- [Fe(CH2N4)(OH)(H2O)4]2+ in water, octahedral, sextet, ligand bound by 1 ring N, protonated at ring N; ligand, in any protonation state: tetrazolate: ωB97M-V/SMD//B3LYP-D4 with 12 explicit outer waters combined IAO charge of all outer-sphere H2O molecules 0.61 e
- perovskite modification of SrTiO3, (001) epi film fully strained to CaRuO3, SG I4cm, pc axes a ≤ b: r²SCAN+rVV10 (remark: not checked against measurements; omits the quantum motion that keeps real SrTiO3 non-polar) polar displacement parallel to a averaged over titanium sites 0.000 Å, mean Ti polar displacement along the b axis 0.000 Å, average c-axis polar displacement of titanium atoms 0.111 Å
- single Ni-for-Ir substitution 4.4 Å under the mixed Al–Ir termination of IrAl(110): rev-vdW-DF2 Ni height above the topmost atoms of the clean surface -4.43 Å, off-site displacement of Ni 0.01 Å, Ni–Al NN distance 2.56 Å, Ni–Ir NN distance 2.96 Å, net charge on nickel (Bader partitioning) -0.82 e, maximum displacement of the host atoms 0.05 Å
- Ga vacancy decorated with 3 H near the a-Al2O3/a-InGa3Zn2O8 heterointerface, within non-crystalline InGa3Zn2O8, 2.2 Å from interface no. 1: HSE06 (remark: one site in one model; a metastable level; includes a wider rearrangement of the stack; this method missed its lab check) (+2/+1) charge transition level above the VBM of amorphous InGa3Zn2O8 1.83 eV
- a-InGaZnO (In:Ga:Zn = 1:1:2), O atom (bonded to 1 Ga and 2 Zn; 3.03 Å from the defect) at an O vacancy holding one H (charge +1; as H on metal; the missing O was bonded to 1 In, 1 Ga and 1 Zn; nearest metals Ga at 1.6 Å, In at 2.1 Å, Zn at 2.4 Å, Zn at 3.2 Å and Zn at 3.3 Å): r2SCAN (remark: not checked against measurements; a learned potential made the glass; without the cell's charged background, about 0.2 eV higher per unit of positive charge; with the core hole its sign may differ) initial-state contribution to the O 1s binding energy shift from the average over O atoms in the defect-free film -0.16 eV, O 1s BE shift (initial state only, same atom, defective minus pristine) 0.12 eV
- amorphous SiO2 with 4.1 OH/nm², Mo(CO)6 adsorbed on a full inhibitor layer of 1,2,4-triazole (bound by triazole + OH* → C2H2N3* + H2O; 3.4 per nm²), 10 Pa gas pressure, 1.45 nm² cell: transition-state theory on HSE06-D3(BJ)//r²SCAN+rVV10 (remark: not checked against measurements; one patch of a glass that a learned potential made; the slab has a lower form; with estimated vibrations) log10(equilibrium coverage) of the molecularly adsorbed species at 250 °C, as a fraction of sites and with reactions neglected -7.3
- decomposition of CH2N* into CH2* and N* over Si/Ti-terminated TiSi2(131) in the C54 phase (lattice constants ordered a < b < c): r²SCAN+rVV10//rev-vdW-DF2 (remark: the same calculation in rev-vdW-DF2 missed its lab check) reaction barrier measured from the adsorbed reactant 1.50 eV
- adsorbate-free Ru(0001), C atom (bonded to F and 2 C, and to Ru of the surface; C-F 1.41 Å, C-C 1.44 to 1.47 Å, C-surface Ru 2.14 Å) of intact adsorbed hexafluorobutadiene, adsorbed at an areal density of 0.99/nm²: r²SCAN on r²SCAN+rVV10 geometries C Bader charge (ground state) 0.39 e, q_Bader(C) with the core hole (hole charge included) -0.54 e, adsorbate's uptake of Bader electrons in response to core ionisation (overstates the charge transfer) 0.92
- nitrogen substituting for oxygen in amorphous indium gallium zinc oxide (In:Ga:Zn = 1:4:1), site average, EF at the conduction-band edge, referenced to ½N2 and ½O2: HSE06 (relaxed in HSE06) (remark: a learned potential made the glass; not checked against measurements, and a related check on crystals missed) energy of formation for charge state +1 5.74 eV, energy of formation for charge state 0 4.63 eV, energy of formation for charge state -1 3.53 eV
- an O vacancy near the interface of Al2O3 on 4H-SiC(0001), 2.9 Å into the amorphous Al2O3 from interface 1, the Si face, (0001), of 4H-SiC against Al2O3, at a site bonded to 3 Al, Fermi level at the VBM of 4H-SiC, against O2 molecules: r2SCAN (remark: one site in one model; not checked against measurements) formation energy for a defect charge of +1 5.89 eV, formation energy for a defect charge of 0 6.44 eV
- reaction TaI5(g) + 14 AlH(CH3)2(g) → Al3Ta(s) + 15/2 Al(CH3)3(g) + 2 Al(CH3)2I(g) + 3/2 Al(CH3)I2(g) + 7 H2(g): rev-vdW-DF2 (remark: this method missed its lab check, putting depositions too far uphill) reaction energy (electronic) -9.30 eV, Gibbs free energy of reaction at 200 °C and 1 bar partial pressure of each gas -9.55 eV, Gibbs free energy of reaction at 300 °C and 1 bar partial pressure of each gas -9.66 eV, Gibbs free energy of reaction at 400 °C and 1 bar partial pressure of each gas -9.78 eV
- RuF5 adsorbate on RuAl(100), Al-terminated: RPBE//rev-vdW-DF2 (remark: the same calculation in rev-vdW-DF2 missed its lab check) E_ads (negative if bound) -7.77 eV, ΔEf (vs. Ru(s), HF(g), H2(g)) -3.61 eV
- clean tungsten (110) surface, reaction Ru(tmm)(CO)3 → C7H5O3Ru* + H* (by C-H scission; Ru(tmm)(CO)3 = tricarbonyl(trimethylenemethane)ruthenium) at a full inhibitor layer of butanethiol (bound by BuSH → C4H9* + S* + ½ H2; 2.7 per nm²), less one molecule per cell,, A = 1.48 nm² per cell: r²SCAN+rVV10 (remark: other bonds change too; the inhibitors move aside, over an unknown barrier) transition-state Bader charge of the reacting C atom -0.64 e, transition-state Bader charge of the reacting H atom -0.22 e
- surface reaction Ir(CH2CHCH2)* + O* ⟶ Ir(CH2CHCH)* + OH* on the Ir(211) slab: RPBE//rev-vdW-DF2 (remark: this method puts whole depositions too far uphill) ΔE of reaction with adsorbates at infinite separation 0.11 eV
- amorphous InGaZnO4 (cooled at 3 K/ps), Ga atom (bonded to 4 O; 3.33 Å from the defect) at interstitial H (charge -1; as a hydroxyl; nearest metals Ga at 2.4 Å, In at 2.5 Å, In at 2.8 Å, In at 3.2 Å and Zn at 3.3 Å): r2SCAN (remark: such values missed their lab check; a learned potential made the glass; it may ionize in a larger cell; metals trap two of the electrons, and in HSE06 such forms are almost never as stable as charge +1; includes a lasting rearrangement of the glass) ⁷¹Ga QCC (C_Q) -19.5 MHz, η (EFG) 0.86
- a-InGaZnO (In:Ga:Zn = 4:2:3), Zn atom (bonded to 4 O; 3.26 Å from the defect) at interstitial H (charge +1; as a hydroxyl; nearest metals Ga at 2.3 Å, Zn at 2.4 Å, Ga at 2.8 Å, In at 3.1 Å and Zn at 3.2 Å): LAK on r²SCAN geometries (remark: such values missed their lab check; a learned potential made the glass) ⁶⁷Zn quadrupole coupling constant (C_Q) 51.7 MHz
- amorphous Si3N4 with 4.3 NH2 and 4.3 NH per nm², reaction [C4H10O3Si]H* + HfCl4 → [C4H10O3Si]HfCl3* + HCl at a full inhibitor layer of butyltrihydroxysilane (bound by Si(nBu)(OH)3 + NH2* → SiC4H11O3* + NH3; 3.4 per nm²), 1.16 nm² cell: ωB97M-V//r²SCAN+rVV10 (remark: not checked against measurements; its edge-sharing tetrahedra may be unusually reactive; one patch of a glass that a learned potential made; the slab has a lower form) ΔE_rxn (separated reactants → separated products) -0.84 eV
- gas-phase reaction YCl2I → YCl2 + I: ωB97M(2)//PBE0-D3(BJ) (remark: not checked against measurements) bond dissociation enthalpy at 298 K 367.2 kJ/mol
- wz-GaN:Li,Nb with 16.7% Li and 16.7% Nb as percentages of all cation sites, zero pressure, one Ga32Li8Nb8N48 SQS: r²SCAN+rVV10 cell volume per cation 23.52 Å³, unit-cell c/a ratio 1.574, ⟨u⟩ 0.3881
- InMe3 adsorbed on fluorinated bixbyite In2O3(111), with 3.4 bridging F per nm², not dissociated, surface concentration 0.56E14 cm-2: HSE06-D3//r²SCAN+rVV10 (remark: not checked against measurements; partly dissociated, with a bond stretched by over 18%; at best metastable, as a reacted form is lower in r2SCAN+rVV10; a bond of the surface opens) adsorption energy E_ads (negative = exothermic) -1.37 eV
- perovskite-phase BaTiO3 with 2 yttrium substituted for titanium and 1 oxygen vacancy for every 8 formula units, most stable configuration found, fully relaxed, P1 symmetry, pseudocubic a ≤ b ≤ c, clamped single-domain values at 0 K: PBEsol (remark: the same calculation in r2SCAN+rVV10 missed its lab check) isotropic average of the static dielectric tensor 28.1, static dielectric tensor component εaa 27.5, static dielectric tensor component εbb 27.5, total (ionic + electronic) dielectric constant in the c direction 29.2
- gaseous Si(OtBu)2, name: bis(tert-butoxo)silicon: ωB97M-V//ωB97X-D3(BJ) (remark: not checked against measurements) vertical ionization energy 8.53 eV, adiabatic ionization energy 7.95 eV
- CoCp2 adsorbed on bare anatase TiO2(101), not dissociated, surface concentration 0.86E14 cm-2: r²SCAN+rVV10 (remark: the gap nearly closes, so it's sensitive to the cell and method) shortest nonbonded H···Ti distance between adsorbate H and surface Ti 3.09 Å, maximum adsorption-induced Co–C bond length change -0.094 Å, maximum change in C–C bond length upon adsorption 0.025 Å
- (10-14) NiCl2 with one additional NiCl2 unit, reaction Ni(NH3)* + NH3(g) → Ni(NH3)2* at the added Ni atom (originally bonded to 4 Cl), surface area of 1.44 nm² per cell: rev-vdW-DF2//r²SCAN+rVV10 (remark: not checked against measurements; its electronic state is in doubt) reaction energy of ligand uptake -1.09 eV